First-principles data

Formula & Space group & System & Theory & Remark & Result \\
\hline
tetragonal tantalum tungsten nitride (TaW₂N₃) & No. 139 & - & PET-OMat-S (machine-learned potential) & - & shear modulus (VRH average) 81.74 GPa; Young's modulus (Voigt–Reuss–Hill average) 223.8 GPa; second-order elastic constant C11 583.1 GPa; second-order elastic constant C12 330.5 GPa; second-order elastic constant C13 174.0 GPa; second-order elastic constant C33 290.7 GPa \\
orthorhombic intermetallic AuCdIn₈ & No. 21 & - & PET-OMAD-S (machine-learned potential) & - & formation energy per atom 0.0 eV per atom \\
hexagonal indium phosphide (InP) & No. 186 & in the unit cell of InAs & PBEsol+D3(BJ) & - & lowest optical-branch frequency at the BZ center (negative for an imaginary mode) 56.41 1/cm \\
rhombohedral SnSi₇C₈ & No. 160 & under biaxial strain of -0.5% in the (0001) plane & PET-OMat-S+D3(BJ) (machine-learned potential) & - & strain energy per atom 0.948 meV/atom; mean in-plane normal stress in the tension-positive convention -2.740 GPa \\
LaYAl2S6 & R32 & - & vdW-DF-cx & - & atomic volume 20 Å³/atom \\
monoclinic Al₆P₅As & No. 8 & - & HSEsol & - & calculated band-gap energy 2.1 eV \\
monoclinic intermetallic Ru₂FeNi & No. 12 & under biaxial strain of -2.4% in the (001) plane & DFT (PBEsol) & doubtful & strain energy per atom 21.13 meV/atom \\
rhombohedral Cs₆OBr₄ & No. 167 & +1.6% biaxial strain in (0001), no Poisson relaxation & HSE06+D3(BJ) & - & calculated band-gap energy 2.8 eV \\
rhombohedral PbCdSeTe & No. 160 & uniaxial strain ε = -3% along [112̄0] & DFT-LDA & - & atomic volume 27 Å³/atom \\
rhombohedral ScLaBiRuO₆ & No. 146 & - & DFT (PBEsol) & - & formation energy per atom -2.3 eV per atom \\
trigonal GeBi₄Te₇ & No. 164 & - & rev-vdW-DF2 & - & atomic volume 33 Å³/atom \\
CoPdGeSi & P21 & - & PET-OMat-S (machine-learned potential) & without LO-TO splitting & highest Γ-point phonon frequency 367 1/cm \\